Calculated properties

V4O7F5 in P1, #1 by r²SCAN+U -> electron mass (at 22° from [01−1]) 1.7 m_e, electron mass (at 17° from the normal to the bc plane) 6.7 m_e, electron mass (at 18° from [011]) 38 m_e